With DFT (PBEsol), we obtain for perovskite NaTaO3 ((110) film at +2% biaxial strain, space group Pna21, pseudocubic axes a ≤ b) (remark: not checked against measurements; functionals disagree on how polar it is; the cell is polar, so this may be a frozen ferroelectric's response; the soft mode is very sensitive to the pseudopotentials) an ionic polarization calculated from formal charges of 11.0 μC/cm².